When rhombohedral Tl2MnC2O6 (R-3) is calculated with DFT (r2SCAN), the largest local magnetic moment (spin contribution) is 4.580 μ_B.
When monoclinic Sb2VMoO8 (Pc) is calculated with DFT (r2SCAN), the net magnetic moment μ is 0.25 μB/atom.
When trigonal WSnS4 (P3m1) (with the lattice vectors of WSnSe4) is calculated with rSCAN, the electronic density of states near the Fermi level (within about 0.2 eV) is 0.296 states/eV per atom.
We ran DFT-PBE on orthorhombic ScFeSi (Pnma) and found that its ΔH_f is -0.68 eV per atom.